Computed values

TiRuNiAl(110) surface (No. 99), 4.3 Å thick film by SevenNet-l3i5 (machine-learned potential) => surface energy γ 1.58 J m⁻²
In2GaAl2P5(010) surface (No. 8), 7.9 Å thick film by PBEsol => average nearest-neighbor distance ⟨dNN⟩ 2.375 Å, separation of the film's two opposite outermost atomic planes 6.638 Å, min. internuclear distance 2.317 Å
In2GaSe3 (No. 8) by PET-OMat-S+D3(BJ) (machine-learned potential) => bulk modulus 29 GPa
Li4H8O4I2BrCl (No. 6) by PBEsol => calculated bandgap energy 4.00 eV
L10 PdNi (P4/mmm), (110) surface, 11.3 Å film by MACE-MPA-0 (machine-learned potential) => surface energy γ 1.80 J m⁻²
Ca2Ni6P5 (No. 139), As replacing P (site 1 of 3), 10% As substitution by PW91 => D(E) averaged from about 0.4 eV below to about 0.4 eV above EF 0.557 states/eV per atom
MgCd2ZnS2O2 (No. 38) by PBE => lattice parameter a 3.811 Å, cell parameter along the b axis 8.786 Å, unit cell dimension c 9.359 Å
HfZrTi2N4 (No. 2), Mo replacing Ti, 1-in-8 replacement by PBEsol => D(E) averaged from about 0.4 eV below to about 0.4 eV above EF 0.380 states/eV per atom